Simulation summary

We ran TASK on Si on C's site near the interface of SiO2 on 4H-SiC(1-100) (5.6 Å into the 4H-SiC from interface 1, at a site bonded to 4 Si) (remark: one site in one model; one charge is only metastable; the same calculation in HSE06 missed its lab check) and found that its (+2/+1) charge transition level above the VBM of 4H-SiC is -0.21 eV.